First-principles data

compound & symmetry & system & method & surface energy [J/m²] \\
\hline
MgBeSe$_{2}$(320) & Pna2$_{1}$, No. 33 & - & r2SCAN+rVV10 & 0.58 \\
VNi$_{5}$(11$\bar{1}$) & P2/m, No. 10 & - & r2SCAN & 2.19 \\
Nb$_{3}$Ni$_{2}$Si(001) & Imma, No. 74 & treated as non-magnetic & r2SCAN & 2.54 \\
La$_{32}$NTe$_{23}$(001) & I$\bar{4}$, No. 82 & - & r2SCAN+rVV10 & 0.88 \\